{"compound": "pristine Mo(110)", "system": "C atom (in CH3; bonded to 3 H, and to 3 Mo of the surface) of the adsorbed product of the step InMe3 → InMe2* + Me*, adsorbed at an areal density of 0.89/nm²", "method": "r2SCAN+rVV10", "remark": "the product may have lower forms", "shortest C–H bond [Å]": 1.11, "maximum bond distance r_max(C–H) [Å]": 1.13, "shortest C–Mo_surf bond distance [Å]": 2.28, "maximum C–Mo bond distance to the substrate [Å]": 2.45, "z − z(top heavy atom of the adsorbate-free surface) [Å]": 1.7}
{"compound": "(101)-oriented α-cristobalite SiO2 with surface concentrations of 2.4 × 10¹⁴ OSi(CH3)3/cm² and 2.4 × 10¹⁴ OH/cm²", "system": "C atom (in C6H10; bonded to 2 H and 2 C; one of 2 alike) of reacted 3-hexyne (turned into C7H13 (with CH3 from the slab, on Si)), adsorbed at an areal density of 0.61/nm²", "method": "r2SCAN+rVV10", "remark": "one of several forms of this termination; other products may be lower", "shortest C–H bond [Å]": 1.09, "maximum bond distance r_max(C–H) [Å]": 1.10, "d_min(C–C) [Å]": 1.51, "longest C-C bond distance [Å]": 1.53, "z − z(top heavy atom of the adsorbate-free surface) [Å]": -0.7}